Simulation summary

Cr2ZnC (11-20) surface (R-3m, #166), 7.0 Å film by DFT (PBEsol) => calculated energy band gap 0.00 eV
BN (Fmm2) by r2SCAN+rVV10 => calculated energy band gap 3.86 eV; vs experimental value: BN (hexagonal (α-BN), P63/mmc): band gap 6.0 eV (approximate)